Computed values

At the rev-vdW-DF2//r2SCAN+rVV10 level, a neutral P atom on N's site in clean AlN(0001) slab with Al adatoms in 2×2 periodicity (1.00 nm² supercell) (remark: r2SCAN+rVV10 missed its lab check) shows a segregation energy from the sixth atomic layer to the second atomic layer (negative if favourable) of -2.01 eV.